A (0001)-oriented surface of metallic silver in R3̄m, rhombohedral (21.0 Å thick layer) was studied in SCC-DFTB (tight binding), where its computed bandgap equals 0.00 eV. Experiment gives bulk Ag (Fm-3m) a band gap of 0 eV (a metal, no gap).

Within LDA, the (111) surface of YB6 in Pm-3m (7.0 Å film) is found to have an average nearest-neighbor distance of 1.775 Å, a separation of the film's two opposite outermost atomic planes of 5.434 Å and a shortest interatomic contact of 1.597 Å.

Within PBEsol, a (110)-oriented surface of nickel monoxide in Fm3̄m, cubic (8.7 Å thick layer) (remark: doubtful: the cells may be in different spin or electronic states, so their differences needn't come from the stated change) is found to have an average DOS within approximately ±0.2 eV of the Fermi level of 0.789 states/eV per atom, a spin polarisation near the Fermi level of 9.41 % and a maximum local spin moment of 1.037 μB.

Within PBEsol, the (11-20) surface of hexagonal WSi2 in P6222 (5.3 Å film) is found to have an average nearest-neighbor distance of 2.518 Å, a separation of the film's two opposite outermost atomic planes of 4.720 Å and a shortest interatomic contact of 2.476 Å.